Calculations on Sb substituting for Te (Sb$_\text{Te}$) in Mg$_3$Se$_2$Te (space group No. 9) (on 1 of 8 sublattice sites) with GGA-PBEsol yield a total spin magnetic moment of the cell of 1 μB and a maximum local spin moment of 0.314 μB. With r2SCAN+D3(BJ)-ATM, we obtain for Cu$_{13}$Ti$_2$Sc$_{11}$O$_{26}$ (space group No. 2) (dopants on nearby sites) a total spin magnetic moment of the cell of 2 μB and a maximum local spin moment of 0.730 μB. Calculations on P substituting for O (3-fold site) in orthorhombic CuGeO3 (space group Pmma) (1 in 24) with mBEEF (remark: not the ground state; doubtful: the run may have ended in a false, metastable or unconverged electronic or spin state) yield a total spin magnetic moment of the cell of 7 μB. Calculations on Cd substituting for Tl (Cd$_\text{Tl}$) in ReTl$_2$Cl$_6$ (space group No. 225) (on 1 of 8 sublattice sites) with SCAN+rVV10 (remark: not the ground state) yield a total spin magnetic moment of the cell of 11 μB and a maximum local spin moment of 2.359 μB. Calculations on Bi substituting for Ge (Bi$_\text{Ge}$) (site 1 of 2) in GeS$_2$ (space group No. 43) (on 1 of 12 sublattice sites) with GGA-PBEsol yield a total spin magnetic moment of the cell of 1 μB and a maximum local spin moment of 0.198 μB. Calculations on a neutral Br vacancy in FrHClBr (space group Pm) (32-atom cell) with GGA-PBEsol yield a total spin magnetic moment of the cell of 1 μB and a maximum local spin moment of 0.465 μB. With r²SCAN, we obtain for Pb substituting for Ga in Ca3Ga2P4 (space group C2/c) (12.5% Pb) a total spin magnetic moment of the cell of 1 μB and a maximum local spin moment of 0.118 μB. With GGA-PBEsol, we obtain for Cl substituting for O (next to 4 Mg and 2 Ni) in MgNiO2 (space group Pmmm) (1 in 24) (remark: doubtful) a total spin magnetic moment of the cell of 0.000 μB and a maximum local spin moment of 1.272 μB.